Within PBE, the (001) surface of rock-salt InN (space group Fm-3m) (7.0 Å film) (remark: doubtful: it includes the strain energy of another functional's geometry) is found to have a surface energy γ of 0.7 J/m^2. Within PBE, the (11-20) As1 Ga3 Sb2 surface (space group P3m1, #156) (slab thickness = 8.6 Å) is found to have a surface energy γ of 0.4 J/m^2.